Calculated properties

Formula, Case, Method, Remark, "Ionization energy of occupied level 4, counted from the highest, degenerate levels grouped [eV]", "Ionization energy of occupied level 5, counted from the highest, degenerate levels grouped [eV]", "Ionization energy of occupied level 6, counted from the highest, degenerate levels grouped [eV]"
gaseous SiF4, name: silicon tetrafluoride, G0W0@ωB97X-D3(BJ)//ωB97X-D3(BJ), not checked against measurements, 21.4, 38.8, 39.7